- orthorhombic PdRh in Pmmm, 3/3 superlattice: PET-OMAD-S (machine-learned potential) atomic volume 14.0 Å3/atom
- hcp magnesium metal in P6<sub>3</sub>/mmc: LDA (VWN) average DOS within approximately ±0.4 eV of the Fermi level 0.413 states/eV per atom
- HfCoNi in Imma, 1 + 1 superlattice: DFT (PBE) (remark: doubtful) net spin moment 0.13 Bohr magnetons per atom
- rhombohedral PbSiGe<sub>2</sub> in R3m: PET-OMAD-S (machine-learned potential) atomic volume 26.1 Å3/atom